DFT results

Formula  Symmetry  Case  Functional  Result  expt.
TiFeH  Pmma, #51  spin polarization neglected  DFT (r2SCAN)  theoretical density 6.27 g/cc; cohesive energy of the solid 4.08 eV/atom; DOS(E_F) 0.45 per eV per atom  -
Mn2Fe3Co  P4/nmm, #129  -  DFT (r2SCAN)  theoretical density 7.53 g/cc; cohesive energy of the solid 4.26 eV/atom; DOS(E_F) 0.54 per eV per atom  -
Ra(PF6)2  P-4m2, #115  -  r2SCAN+rVV10  theoretical density 3.71 g/cc; decomposition energy (negative if stable) 18 meV/atom; cohesive energy of the solid 4.44 eV/atom  -
Sr2CaSnS4  P2/m, #10  -  DFT (r2SCAN)  theoretical density 3.70 g/cc; decomposition energy (negative if stable) 58 meV/atom; cohesive energy of the solid 4.51 eV/atom  -
C7H5N3S2  P1, #1  -  r2SCAN+D4  theoretical density 1.35 g/cc  -
Sr3Fe2O7  I4/mmm  -  r2SCAN+U  theoretical density 5.41 g/cc; decomposition energy (negative if stable) 0 meV/atom; DOS(E_F) 0.09 per eV per atom  -
MnOF2  P6/mmm, #191  -  r2SCAN+U  theoretical density 3.16 g/cc; decomposition energy (negative if stable) 272 meV/atom; DOS(E_F) 0.35 per eV per atom  -
SrVO3Cl  Pnma  -  DFT (r2SCAN)  theoretical density 3.99 g/cc; decomposition energy (negative if stable) -15 meV/atom; cohesive energy of the solid 5.56 eV/atom  -
SrPS3  P2_1/c, #14  -  DFT-PBE  theoretical density 2.88 g/cc; decomposition energy (negative if stable) -108 meV/atom; cohesive energy of the solid 4.00 eV/atom  -
Tl2Cd3PoTe3  P2_1/m, #11  -  r2SCAN+rVV10  theoretical density 7.13 g/cc; decomposition energy (negative if stable) 51 meV/atom; cohesive energy of the solid 2.44 eV/atom  -
CuZrF6  I4/mmm, #139  -  DFT (r2SCAN)  theoretical density 3.42 g/cc; decomposition energy (negative if stable) 50 meV/atom; cohesive energy of the solid 5.02 eV/atom  -
8H-ZnS  -  -  DFT-PBE  theoretical density 4.01 g/cc; decomposition energy (negative if stable) -542 meV/atom; cohesive energy of the solid 2.91 eV/atom  ZnS (phase not stated): density = 4.09 g/cm³ (298 K, CVD), cohesive energy = 615.51 kJ/mol (enthalpy of atomisation at 298.15 K)
Ra2FeWO6  I4/mmm  -  DFT (r2SCAN)  theoretical density 9.24 g/cc; decomposition energy (negative if stable) 34 meV/atom; cohesive energy of the solid 5.82 eV/atom  -
Li7Ce2Co2  Cmmm, #65  -  DFT (r2SCAN)  theoretical density 3.25 g/cc; decomposition energy (negative if stable) 83 meV/atom; cohesive energy of the solid 2.57 eV/atom; DOS(E_F) 0.71 per eV per atom  -
ZrS2Cl2  C2/m, #12  -  DFT-PBE  theoretical density 2.64 g/cc; decomposition energy (negative if stable) -1 meV/atom; cohesive energy of the solid 4.46 eV/atom  -
Nd4ZnGa3  Im-3m  -  DFT (r2SCAN)  theoretical density 7.05 g/cc; DOS(E_F) 0.637 per eV per atom  -